## hcp Ag (P63/mmc), +2% biaxial strain in the (11-20) plane, other dimensions held
r²SCAN results
min. optical phonon freq. at Γ (imag. as negative): 54.94 cm^-1

## Ba₄HfGe₃O₁₂ (P4/mmm, tetragonal)
LDA results
remark: doubtful: it includes the strain energy of another functional's geometry
ΔHf: -2.91 eV atom⁻¹

## B₂AsN (P4̄m2, tetragonal), (001)-plane biaxial strain: +1%
GFN1-xTB (tight binding) results
atomic volume: 9.7 Å³ per atom

## Mg₂HgSSe₂ (P3m1, trigonal)
HSE results
atomic volume: 26.1 Å³ per atom

## scandium niobium oxide (ScNbO₄) (Cmc2₁, orthorhombic), (001)-plane biaxial strain: +1.6%
GGA-PBEsol results
atomic volume: 12.9 Å³ per atom

## InP₃Sb₄ (Cm, monoclinic), with the lattice vectors of InB₃Sb₄
OFR2 results
near-Fermi-level density of states (DOS, window half-width ≈ 0.2 eV): 0.445 states/eV per atom

## intermetallic Nb₅W₃ (R32, rhombohedral)
GGA-PBEsol results
atomic volume: 17.2 Å³ per atom

## zirconium tin selenide (ZrSn₂Se₆) (C2/m, monoclinic)
HISS results
calculated smallest direct gap: 1.343 eV